Calculated properties

r²SCAN gives an O atom (bonded to 3 In; 3.15 Å from the defect) at interstitial H (charge -1; as H on metal; nearest metals Zn at 1.7 Å, Zn at 1.7 Å, Ga at 2.2 Å, In at 2.8 Å and In at 3.0 Å) in amorphous InGaZnO4 (remark: not checked against measurements; a learned potential made the glass; usually not the lowest form at this charge; without the cell's charged background, about 0.2 eV higher per unit of positive charge; with the core hole its sign may differ) an initial-state O 1s binding-energy shift (relative to its element's mean in the defect-free film) of -0.36 eV and an initial-state O 1s binding-energy shift (relative to the same atom without the defect) of -0.13 eV.